First-principles data

Calculations on an antiparallel bilayer of Bi2Te3 in AbCaB CbAcB stacking (site letters run upward through the stack, cations lowercase and anions uppercase) with r2SCAN+rVV10 (remark: not checked against measurements) yield an electrostatic potential step (vacuum above minus below) of 46.4 mV, a mean electrostatic potential at the upper layer's atoms minus the lower's of 45.4 mV and an electron transfer from the lower layer to the upper of -1.54 ×10¹² cm⁻².
With binary-encounter-Bethe (BEB) theory on Hartree-Fock orbitals with an ωB97M-V threshold, we obtain for gaseous Pd(OH)(Me-amd) (name: (N,N'-dimethylacetamidinato)(hydroxo)palladium) (remark: not checked against measurements) a total electron-impact ionization cross section at 50 eV of 18.5 Å², a total electron-impact ionization cross section at 70 eV of 20.2 Å², a total electron-impact ionization cross section at 100 eV of 20.2 Å², a total electron-impact ionization cross section at 200 eV of 16.8 Å², a total electron-impact ionization cross section at 500 eV of 10.2 Å² and a total electron-impact ionization cross section at 1000 eV of 6.28 Å².
With r2SCAN, we obtain for an O atom (bonded to 1 Ga and 2 Zn; 2.67 Å from the defect) at an O vacancy with one H 2.7 Å away (charge -1; as H on metal; the missing O was bonded to 2 In and 1 Zn; the metals nearest to the vacant site are Zn at 1.7 Å, In at 1.7 Å, In at 2.3 Å, Zn at 3.2 Å and In at 3.3 Å) in amorphous InGaZnO4 of low density (5.53 g/cm³) (remark: such values missed their lab check; a learned potential made the glass; metals trap two of the electrons, and in HSE06 such forms are almost never as stable as charge +1) a quadrupole coupling C_Q of ¹⁷O of 5.02 MHz and a field-gradient asymmetry η of 0.38.
With r2SCAN+rVV10 on rev-vdW-DF2 geometries, we obtain for an ordered monolayer of the phosphonic acid C12H24F3O3P (R-PO(OH)2 → RPO3H* + ½ H2, R = 12,12,12-trifluorododecyl) on bare Ir(111) substrate (coverage 4.49 molecules nm⁻², 2 per surface cell) (remark: this kind of calculation missed its lab check; such changes were mostly too negative) a change in work function on coating of -0.32 eV.
Calculations on an O atom (bonded to 3 Al at 1.84 to 1.95 Å; 2.7 Å from the defect's centre; 3.2 Å into the amorphous Al2O3 from the interface at the Ga face (0001) of GaN) at an O vacancy (charge +2; 1.1 Å into the amorphous Al2O3 from the interface at the Ga face (0001) of GaN) in a stack of Al₂O₃/GaN(0001) interface with r2SCAN ΔSCF on HSE06 geometries (remark: atoms' shifts narrowly missed their lab check; one small model of the interface; the glass has partly ordered; includes a wider rearrangement of the stack) yield a core-level O 1s binding-energy shift (relative to the same atom without the defect) of 0.71 eV.
With r2SCAN, we obtain for Ti substituting for Al at the coincidence interface of Al3Sc(111) with Ti(0001) (most stable site, one solute atom per 0.87 nm², matched at 1:4 surface cells, rotated by 0°, Ti strained by -1.6% and -1.6%) (remark: an idealized interface, with no sites tried inside the Ti) a shortest Ti-Al distance from the solute of 2.84 Å, a shortest Ti-Sc distance from the solute of 2.85 Å, a Hirshfeld magnetic moment of the Ti solute of 1.25 μB and a Voronoi volume of the Ti solute of 17.0 Å³.
Calculations on the aqueous oxidation of the Si-Si bond of Si(SiH3)(OH)2-SiH3 (a cluster model of silicon) by HO2⁻ (2 further explicit waters, etchant at 1 mol/L, multistep oxidation) with r2SCAN-D4/SMD//B3LYP-D4 (remark: this method missed its lab check) yield a Gibbs energy of the reactant complex relative to the separated reactants (25 °C) of -14.2 kJ/mol, a Gibbs energy of the first transition state relative to the separated reactants (Si-O forms, 25 °C) of 12.3 kJ/mol, a Gibbs energy of the intermediate relative to the separated reactants (adduct, 25 °C) of -4.5 kJ/mol, a Gibbs energy of the second transition state relative to the separated reactants (Si-O forms, Si-Si breaks, O-O breaks and H transfer, 25 °C) of -16.4 kJ/mol and a Gibbs energy of the product complex relative to the separated reactants (25 °C) of -548.3 kJ/mol.
With r2SCAN ΔSCF on HSE06 geometries, we obtain for a Hf atom (bonded to 6 O at 1.92 to 2.62 Å; 2.4 Å from the defect's centre; 1.3 Å into the orthorhombic Hf0.5Zr0.5O2 from the interface) at an O vacancy (charge -2; 3.0 Å into the orthorhombic Hf0.5Zr0.5O2 from the interface) in a stack of o-Hf₀.₅Zr₀.₅O₂(100)/a-SiO₂ heterostructure (remark: atoms' shifts narrowly missed their lab check; one small model of the interface; the alloy is an ordered stand-in; the frozen core made Hf's shifts 21% too large in test molecules) a core-level Hf 4f binding-energy shift (relative to the mean line inside the orthorhombic Hf0.5Zr0.5O2 without the defect) of -1.54 eV.
With DD-PBE0 on HSE06 geometries, we obtain for an interstitial Cu atom in diamond cubic silicon (charge 0, spin 1/2, about Td symmetry, nucleus: Cu with 10 Si at 2.42 to 2.76 Å, part of the defect and with the most spin) (remark: transition-metal guests' couplings missed their lab check; probably depends on the cell's size) an isotropic ⁶³Cu hyperfine coupling a of 1443 MHz and an axial ⁶³Cu hyperfine coupling b (A∥ = a + 2b) of 0.00 MHz.
With r2SCAN+rVV10, we obtain for ZrCl₄ adsorbate on a GaAs(100)-(2×2) slab ending in As dimers that each hold one H atom (molecularly adsorbed at 0.78 per nm²) a shortest bond from adsorbate Zr to surface As of 2.80 Å and a largest change in Zr-Cl bond length on adsorption of 0.122 Å.
With LAK on r2SCAN geometries, we obtain for an O atom (bonded to 2 In, 1 Ga and 1 Zn; 2.52 Å from the defect) at an O vacancy holding two H (charge 0; as two H on metals; the missing O was bonded to 2 In and 1 Ga; nearest metals In at 1.8 Å, In at 2.1 Å, Ga at 2.9 Å, In at 3.2 Å and In at 3.5 Å) in non-crystalline In–Ga–Zn oxide with [In]:[Ga]:[Zn] = 10:1:1 (remark: such values missed their lab check; a learned potential made the glass) a quadrupole coupling C_Q of ¹⁷O of 2.85 MHz.
With rev-vdW-DF2, we obtain for the Sn_6 cluster on α-cristobalite SiO₂(101) (2.4 OSiMe3/nm², 2.4 OH/nm²) (most favorable adsorption geometry found, cluster unreacted with the surface) (remark: the same calculation in r2SCAN+rVV10 missed its lab check; may include a change of the surface itself) an energy to split into adsorbed clusters of 3 and 3 atoms of 4.24 eV.